Computed values

Within r²SCAN+rVV10, a surface Ge atom (bonded to 3 Ge, and to C of the adsorbate; 0.4 Å below the adsorbate-free surface's top heavy atom) beside reacted Pt(MeCp)Me3 (split into C8H13Pt (on Ge) and CH3 (on Ge)) on bare Ge(100) p(2×2) surface with tilted dimers (adsorbed at an areal density of 0.78/nm²) (remark: other products may be lower) is found to have a shortest Ge-Ge bond distance of 2.46 angstrom, an upper end of the Ge–Ge bond-length range of 2.59 angstrom and a r(Ge_surf–C_ads) of 1.98 angstrom.